r2SCAN meta-GGA run on rutile TiO2 in P42/mnm, (100) surface, 6.9 Å film (remark: doubtful: it includes the strain energy of another functional's geometry) finished: surface formation energy = 1.06 J/m2 [expt.: TiO2 (rutile, P42/mnm): mean surface energy 2.2 J/m² (surface enthalpy)]
GGA-PBEsol run on RuIrSi4 (11-20) in R-3m, d_slab = 5.7 Å finished: surface formation energy = 1.56 J/m2
vdW-DF run on InAlO3 (11-20) in R3c, d_slab = 10.3 Å (remark: doubtful: it includes the strain energy of another functional's geometry) finished: surface formation energy = 1.20 J/m2
GGA-PBE run on HfSiO4 (010) in Cmmm, d_slab = 13.0 Å (remark: doubtful: it includes the strain energy of another functional's geometry) finished: surface formation energy = 1.19 J/m2
CHGNet 0.3.0 (machine-learned potential) run on MnNi2Al in Fm-3m, (110) surface, 8.1 Å film finished: surface formation energy = 1.14 J/m2
GGA-PBEsol run on beta-Si3N4 (0001), d_slab = 5.9 Å (remark: doubtful: it includes the strain energy of another functional's geometry) finished: surface formation energy = 2.90 J/m2 [expt.: Si3N4 (phase not stated): mean surface energy 1.8 J/m² (powder, clean, not oxidised)]
DFT-LDA run on La4N2S3 in Pnnm, (100) surface, 10.2 Å film (remark: doubtful: it includes the strain energy of another functional's geometry) finished: surface formation energy = 1.11 J/m2
EAM (force field) run on Pt2Ni3Cu (001) in P2/m, d_slab = 6.2 Å finished: surface formation energy = 2.56 J/m2
r2SCAN meta-GGA run on CoNiAl2 (100) in Pmma, d_slab = 8.1 Å (remark: doubtful: it includes the strain energy of another functional's geometry) finished: surface formation energy = 1.96 J/m2
GGA-PBEsol run on VNbSe4 (100) in Cmmm, d_slab = 4.3 Å finished: surface formation energy = 0.73 J/m2
r2SCAN meta-GGA run on InI in Cmcm, (001) surface, 4.7 Å film finished: surface formation energy = 0.12 J/m2
SevenNet-l3i5 (machine-learned potential) run on rock-salt ScN in Fm-3m, (001) surface, 4.5 Å film finished: surface formation energy = 1.01 J/m2
PBE+D3(BJ) run on AuCuIn2O4 (010) in C2/m, d_slab = 8.3 Å (remark: doubtful: it includes the strain energy of another functional's geometry) finished: surface formation energy = 1.12 J/m2
r2SCAN+rVV10 run on fluorite-type ScH2 in Fm-3m, (110) surface, 10.0 Å film (remark: doubtful: it includes the strain energy of another functional's geometry) finished: surface formation energy = 1.51 J/m2
GGA-PBE run on LaAgAl3 (100) in I4mm, d_slab = 8.7 Å finished: surface formation energy = 1.12 J/m2
GGA-PBEsol run on α-Bi (0001), d_slab = 15.5 Å finished: surface formation energy = 0.29 J/m2 [expt.: Bi (phase not stated): mean surface energy 0.5 J/m² (513 K)]
PW91 run on dhcp Al in P63/mmc, (0001) surface, 4.7 Å film finished: surface formation energy = 0.74 J/m2 [expt.: Al (Fm-3m): mean surface energy 1.1 J/m² (300 K, approximate)]
WC run on HgZnSe2 in R3m, (11-20) surface, 10.4 Å film (remark: doubtful: it includes the strain energy of another functional's geometry) finished: surface formation energy = 0.23 J/m2
MACE-MPA-0 (machine-learned potential) run on InAlBAs3 (11-20) in P3m1, d_slab = 7.9 Å finished: surface formation energy = 0.21 J/m2
PET-OMat-S (machine-learned potential) run on MoGeSi (010) in P2_1/m, d_slab = 3.4 Å finished: surface formation energy = 1.72 J/m2
PET-OMAD-S (machine-learned potential) run on RuIr (11-20) in R-3m, d_slab = 6.8 Å finished: surface formation energy = 3.20 J/m2
SevenNet-0 (machine-learned potential) run on HfZrCN in R3m, (11-20) surface, 8.1 Å film finished: surface formation energy = 2.58 J/m2
GGA-PBE run on t-Te (0001), d_slab = 11.9 Å finished: surface formation energy = 0.28 J/m2
r2SCAN meta-GGA run on FeCoSi4 (11-20) in R-3m, d_slab = 5.7 Å (remark: doubtful) finished: surface formation energy = 1.78 J/m2
PET-OMAD-S (machine-learned potential) run on Hf2TiC3 (10-10) in P-3m1, d_slab = 5.5 Å finished: surface formation energy = 3.75 J/m2
GGA-PBE run on tetragonal scheelite BiVO4 (001), d_slab = 8.7 Å (remark: doubtful: it includes the strain energy of another functional's geometry) finished: surface formation energy = 0.38 J/m2
GGA-PBEsol run on WMoN2 (11-20) in P3m1, d_slab = 8.7 Å finished: surface formation energy = 1.54 J/m2
GGA-PBE run on HfZr3 (11-20) in P-6m2, d_slab = 4.8 Å (remark: doubtful: it includes the strain energy of another functional's geometry) finished: surface formation energy = 1.66 J/m2
GGA-PBEsol run on Cu4Al (10-11) in R-3m, d_slab = 6.8 Å finished: surface formation energy = 1.44 J/m2
SevenNet-l3i5 (machine-learned potential) run on AlN (110) in F-43m, d_slab = 9.3 Å finished: surface formation energy = 2.25 J/m2
DFT-LDA run on NbSiC2 (10-10) in P6_3mc, d_slab = 5.5 Å finished: surface formation energy = 1.89 J/m2
MACE-MPA-0 (machine-learned potential) run on Sc2VN3 (10-10) in P-3m1, d_slab = 5.2 Å finished: surface formation energy = 1.94 J/m2